DFT results

[DFT-r2SCAN] CsCoO₂ (I4̄2d): V/N = 17.7 Å³/atom
[r2SCAN+U] CaFeSiO4 (Pnma): V/N = 12.5 Å³/atom
[r2SCAN+rVV10] NaIn₂Cl₃ (I4/mmm): mass density = 3.52 g/cm3, decomposition energy (negative if stable) = 66 meV atom⁻¹, cohesive energy of the solid = 3.04 eV/atom
[Slack's formula on r2SCAN+rVV10's elastic constants] KInTe₂ (I4/mcm): Slack-model lattice thermal conductivity κL at room temperature = 2.1 W/m·K